First-principles data

compound; case; theory; remark; result
SiO2(101) surface (α-cristobalite) bearing 4.9 OH/nm² as single silanols; "reaction O-Ru(EtCp)* + N2H4 → O-Ru(NHNH2)* + EtCpH (co-reactant's ligand exchange; following O-H* + Ru(EtCp)(dmpd) → O-Ru(EtCp)* + Hdmpd; the grafted Ru is bonded to one O and one OH of the surface; dmpd = 2,4-dimethylpentadienyl), A = 1.63 nm² per surface cell"; RPBE//r2SCAN+rVV10; "r2SCAN+rVV10 missed its lab check on barriers; a spin crossing wasn't calculated; the reference surface relaxed to a lower form"; "activation barrier (from the adsorbed state) 1.84 eV; transition-state energy (relative to the separated reactants) 0.88 eV; reverse barrier (from an intermediate) 1.15 eV; overall barrier (largest rise from any state to a later one, desorption included) 2.78 eV"
monoclinic HfO2; B at an interstitial site, net magnetization 0 μB (q = +3), 1 μB (q = +2), metastable geometry for q = +3; DD-r2SCAN; "one charge is never the lowest (negative U); such values missed their lab check"; "relaxation energy (charge +3, from the geometry of charge +2) 2.19 eV; Huang Rhys factor (charge +3, from the geometry of charge +2) 55; effective phonon energy (charge +3, along the +3/+2 configuration coordinate) 37 meV; effective phonon energy (charge +2, along the +3/+2 configuration coordinate) 45 meV"